DFT results

* a-HfO<sub>2</sub> (6.7 OH/nm²), reaction [C2H3O2]* + HfCpCl3 → Cl* + [C2H3O2]Hf(C5H5)Cl2* (HfCpCl3 = trichloro(cyclopentadienyl)hafnium) at a full inhibitor layer of acetic acid (bound by AcOH + OH* → C2H3O2* + H2O; 6.7 per nm²), less one molecule per cell,, 1.19 nm² cell: HSE06-D3(BJ)//r2SCAN+rVV10 (remark: not checked against measurements; an unconfirmed saddle; one patch of a glass that a learned potential made; other bonds change too) transition-state energy relative to the separated reactants 0.05 eV, reaction barrier from the adsorbed state 1.33 eV